Simulation summary

According to r2SCAN+rVV10, Ca2MnO4 (I4/mmm, #139) (remark: not the ground state; doubtful: it includes the strain energy of another functional's geometry) has a formation enthalpy of -2.88 eV per atom.